First-principles data

Formula	Space group	Functional	Electron effective mass m* [mₑ]
trigonal Mo₂WSe₆	P3m1, #156	r2SCAN+D4	0.77